Simulation summary

We ran optB88-vdW on orthorhombic SnGeSe$_2$ [Cmc2$_1$, #36] and found that its calculated band gap is 0.4 eV.
When titanium mononitride ((001)-plane biaxial strain: -0.75%) is calculated with GFN1-xTB (tight binding) (remark: without LO-TO splitting), the top optical phonon is 302 cm⁻¹.
We ran PBE on Al4AsSb3 [Cm] (-0.75% biaxial strain in the (010) plane) and found that its mean electron mass is 0.11 electron masses.
We ran GFN1-xTB (tight binding) on Ag [Fm-3m] and found that its energy relative to the hcp structure is -6.10 meV/atom.
When monoclinic YSc$_2$Al$_3$N$_6$ [Cm, #8] is calculated with r²SCAN, the volume is 11 Å³ per atom.
We ran PBEsol on hexagonal-diamond Ge [P63/mmc] (-0.8% biaxial strain in the (10-10) plane) and found that its energy relative to the unstrained cell is 1.369 meV/atom and its mean in-plane stress, positive in tension is -1.194 GPa.
When hexagonal TaFe$_6$Si$_6$ [P6/mmm, #191] is calculated with PET-OMat-S (machine-learned potential) (remark: not the ground state), the shear modulus (Hill average) is 89.02 GPa, the Young's modulus (Hill average) is 229.9 GPa, the elastic constant C11 is 279.0 GPa, the elastic constant C12 is 169.1 GPa, the elastic constant C13 is 102.4 GPa and the elastic constant C33 is 345.6 GPa.
We ran PET-MAD-S 1.6+D3(BJ) (machine-learned potential) on trigonal Cd$_2$STe [P3m1, #156] and found that its bulk modulus is 49 GPa.
We ran AM05 on RuNi3Cu2Al4 [P3m1] and found that its energy of formation is -0.3 eV per atom.
When K2PdF4 [I4/mmm] is calculated with r²SCAN, the density of states within about 0.2 eV of the Fermi level is 0.221 states/eV per atom.
We ran PBEsol on α-titanium [P6$_3$/mmc, #194] (remark: doubtful) and found that its mean distance to the nearest neighbour is 2.838 Å and its lattice constant a is 2.899 Å. In experiments on Ti (P63/mmc), a = 2.95, c = 4.69 Å (hcp, 293 K, derived from rounded cell volume and c/a).
We ran r²SCAN on a 2D sheet of GeCrTe$_3$ (strained +4% along both in-plane axes) and found that its ionization potential is 5.7 eV.